Computed values

compound; space group; case; theory; remark; binding energy (positive if they attract) (Lu_Hf(-1) + S_O(+6) → Lu_Hf–S_O(+5)) [eV]
monoclinic HfO2; P21/c; Lu on Hf's site next to S on O's site; PBE0; "the host may rearrange around Lu_Hf–S_O(+5); Lu_Hf–S_O(+5) may not be converged; the host may rearrange around S_O(+6); S_O(+6) may not be converged; a level of Lu_Hf–S_O may be missing"; 1.79